First-principles data

[r²SCAN] amorphous InGaZnO₄ with a low mass density of 5.53 g cm⁻³, O atom (bonded to 2 In and 1 Zn; 3.02 Å from the defect) at an O vacancy (charge 0; the missing O was bonded to 2 In and 1 Ga; nearest metals In at 1.5 Å, In at 2.0 Å, Ga at 2.9 Å, Ga at 3.2 Å and In at 3.2 Å) (remark: such values missed their lab check; a learned potential made the glass): quadrupole coupling C_Q of ¹⁷O = 5.19 MHz, field-gradient asymmetry η = 0.43